Calculated properties

Ru₂PN₃ (space group No. 6) | r2SCAN (remark: doubtful) | excess enthalpy over a mechanical mixture of Pnnm RuN₂ and Pnnm RuP₂: 96.05 meV/atom